When orthorhombic GaIn2Sb3 [Imm2] is calculated with DFT (PBEsol) (remark: without LO-TO splitting), the maximum zone-center phonon frequency (no LO-TO splitting) is 205 1/cm.
We ran r2SCAN meta-GGA on trigonal N2NbTa [P3m1] and found that its lattice parameter a is 3.157 Å, its c-axis lattice parameter is 18.16 Å, its ρ is 9.595 g/cc, its nearest-neighbor distance averaged over all atoms is 1.972 Å, its shortest bond length from N to its first coordination sphere is 1.955 Å and its longest N bond length in the first coordination shell is 2.117 Å.
We ran DFT (PBE) on tetragonal niobium digermanide [I4/mmm] and found that its mean atomic volume is 16.5 Å³ per atom.
We ran PBE+D3(BJ) on trigonal MoS3SeW [P3m1] (+1% equibiaxial strain in (0001)) (remark: doubtful) and found that its electron effective mass m* is 0.64 m0.